When an F atom (bonded to Si of the surface) of reacted SiMe3F (split into C3H9Si (on Si) and F (on Si)) on pristine p(2×2)-reconstructed Si(100) with buckled dimers (coverage 0.85 × 10¹⁴ cm⁻²) is calculated with r²SCAN ΔSCF on r²SCAN+rVV10 geometries (remark: its lab check passed, but had no case like this; other products may be lower), the core-level F 1s binding energy (from the vacuum level of the adsorbate-free surface, calibrated to one measured line) is 690.47 eV.